Computed values

CaBi2NbO6 (R3) | r2SCAN | cell length a: 6.022 Å | lattice constant c: 13.77 Å | crystallographic density D<sub>x</sub>: 7.454 g/cm^3 | nearest-neighbor distance averaged over all atoms: 2.121 Å